crystal  space group  case  method  Δz of surface Ga (positive away from the slab center) [Å]
Ta10Ga6C  P-31m  (10-10) surface, ending in 2 Ga over 2 Ta  DFT (r2SCAN)  0.07